Calculations on a freestanding 0.69-nm-thick (010)-oriented thin film of palladium silicide PdSi (Pnma, No. 62) (4 atomic layers) with PBEsol on rescaled r2SCAN geometries (remark: not checked against measurements) yield an excess energy with respect to bulk at 0 K of 0.421 eV per atom and a (E − E$_{bulk}$)/A at 0 K (A the nominal surface area) of 1.59 J m⁻².

With r2SCAN meta-GGA, we obtain for a freestanding nanowire (growth direction [111], diameter 1.3 nm) of rhodium silicide RhSi (P2$_{1}$3, No. 198) (84 atoms per repeat, as Rh42Si42) (remark: not checked against measurements; partly reconstructed from the ideal cut) an excess energy with respect to bulk at 0 K of 0.501 eV per atom and a (E − E$_{bulk}$)/A at 0 K (A the nominal surface area) of 2.03 J m⁻².

Calculations on a free-standing 1.48 nm thick (110) film of OsAl (Pm-3m) (7 atomic layers) with RPBE on rescaled r2SCAN geometries (remark: not checked against measurements) yield an excess energy with respect to bulk at 0 K of 0.261 eV per atom and a (E − E$_{bulk}$)/A at 0 K (A the nominal surface area) of 2.25 J m⁻².

Calculations on a free-standing 0.94 nm diameter [100] nanowire of Al3Zr (I4/mmm) (D023 structure, 16 atoms per repeat, as Al12Zr4) with RPBE on rescaled r2SCAN geometries (remark: not checked against measurements) yield an excess energy with respect to bulk at 0 K of 0.808 eV per atom and a (E − E$_{bulk}$)/A at 0 K (A the nominal surface area) of 1.72 J m⁻².